Computed values

Within DFT-r2SCAN, Ti replacing La (next to 3 H) in La2Se2HF (P-6m2, hexagonal) (site fraction 1/8) is found to have a net spin magnetic moment per cell of 1 Bohr magnetons. the (311) antifluorite Mg2Si surface (22.9 Å thick film) was studied in DFT-r2SCAN, where its surface formation energy equals 1.31 J m-2. Ca substituting for K in KNa4I5 (Immm) (1 in 5) was studied in r2SCAN+SOC (remark: doubtful: it includes the strain energy of another functional's geometry), where its ΔE_sub equals 1.66 eV. Within HISS, anti-Ruddlesden–Popper Bi2Ca4O is found to have a calculated largest spacing between adjacent energy levels near the Fermi level of 1.738 eV and a calculated energy separation between the highest filled and lowest empty states of 1.738 eV. The neutral Al vacancy in AlFe2Mn (F-43m, cubic) (32-atom simulation cell) was studied in rMS-RPBEl (remark: doubtful), where its near-Fermi-level density of states (DOS, window half-width ≈ 0.4 eV) equals 0.880 states/eV per atom, its DOS spin polarization near E_F equals -8.08 %, its net spin magnetic moment per cell equals 8.345 Bohr magnetons and its max. atomic spin moment m_s equals 3.487 Bohr magnetons. BaSr8As6 (R-3) was studied in DFT-r2SCAN (remark: doubtful: it includes the strain energy of another functional's geometry), where its E_form equals -1.32 eV per atom. Au replacing Co (next to 4 Co and 8 Pt) in Ni2Pt3Co2Fe (P4mm, tetragonal) (12.5% Au substitution) was studied in DFT-r2SCAN, where its near-Fermi-level density of states (DOS, window half-width ≈ 0.4 eV) equals 0.755 states/eV per atom, its DOS spin polarization near E_F equals -60.41 %, its net spin magnetic moment per cell equals 37.44 Bohr magnetons and its max. atomic spin moment m_s equals 3.067 Bohr magnetons. the (11-20) AlCu4Pt3 surface (R3m, rhombohedral) (6.8 Å thick film) was studied in DFT-r2SCAN, where its workfunction equals 4.71 eV. The neutral P vacancy (site 3 of 3) in La6P5S (C2/m, monoclinic) (36-atom simulation cell) was studied in r2SCAN+SOC, where its near-Fermi-level density of states (DOS, window half-width ≈ 0.4 eV) equals 0.330 states/eV per atom. Nb2NaScO7 (C2, monoclinic) was studied in DFT-HSE06, where its density ρ equals 3.796 g/cm^3, its mean nearest-neighbour (NN) spacing equals 1.903 Å, its lattice constant a equals 6.628 Å, its lattice constant b equals 9.208 Å, its unit-cell edge length c equals 5.348 Å and its conventional unit cell angle β equals 101.4 deg. the (110) RuMo2V3 surface (P4/mmm, tetragonal) (6.4 Å thick film) was studied in MS0, where its near-Fermi-level density of states (DOS, window half-width ≈ 0.2 eV) equals 0.980 states/eV per atom. Within HSE12+SOC, the (010) PdCsBr3 surface (C2/m, monoclinic) (21.4 Å thick film) (remark: doubtful: it includes the strain energy of another functional's geometry) is found to have a surface formation energy of 0.04 J m-2.